Computed values

According to ωB97M-V/C-PCM//B3LYP-D4, Ti–O bond cleavage in Ti(OH)3-OTi(OH)3 (a cluster model of TiO2) by F⁻ in aqueous solution (3 additional explicit H₂O, etchant at 1 mol L⁻¹, path starting with binding of the new group at the metal center) (remark: this method missed its lab check; the change with temperature is unreliable; the metal has fewer neighbors than in many solids, so may react far more easily than its film; the metal may hold too few waters; ωB97M-V's barriers on metals are below measured ones; forms with a further bridge, which can be much lower, were left out) has a log10 of the Eyring rate per bond in s⁻¹ (80 °C, 1 mol/L of etchant) of 5.9.
According to harmonic transition-state theory on RPBE//rev-vdW-DF2, CH3C(O)CHC(CH2)O(ads) → CH3CCHC(CH2)O(ads) + O(ads) on CoSi(100) with mixed Co/Si termination has a log10 of the forward rate constant in s⁻¹ (200 °C) of -1.9, a log10 of the forward rate constant in s⁻¹ (300 °C) of 0.7, a log10 of the forward rate constant in s⁻¹ (400 °C) of 2.6 and a log10 of the backward rate constant in s⁻¹ (300 °C, per site at unit coverages) of 3.0.